First-principles data

Formula  System  Theory  Remark  Net s spin on the atom (in its PAW sphere) [electrons]  Net p spin on the atom (in its PAW sphere) [electrons]  Net d spin on the atom (in its PAW sphere) [electrons]
amorphous InGaZnO4 quenched at 270 K/ps  In atom (neighbours O at 2.05, 2.14, 2.17, 2.22 and 2.27 Å; nearest metal In at 3.22 Å; 4.26 Å from the defect) at an O vacancy (charge +1; the missing O was bonded to 3 In and 1 Ga; nearest metals In at 1.5 Å, In at 2.1 Å, In at 2.4 Å, Ga at 2.8 Å and In at 3.6 Å)  HSE06 on r²SCAN geometries  a learned potential made the glass; this form is never the stable one in HSE06  0.006  0.003  0.001